Calculated properties

AuAg2S2 (I4/mmm), (101) surface, 7.2 Å film; HSE06 hybrid DFT (remark: doubtful: it includes the strain energy of another functional's geometry); E<sub>surf</sub>: 0.35 J m-2
α-quartz GeO2 (P3121), (10-11) surface, 13.8 Å film; PBEsol+D3 (remark: doubtful: it includes the strain energy of another functional's geometry); E<sub>surf</sub>: 1.40 J m-2